RbGe3AsS5 (space group C2) / r2SCAN+rVV10 / E_f: -0.55 eV per atom
CsHgI3 (space group Pnma) / r2SCAN+rVV10 / E_f: -0.93 eV per atom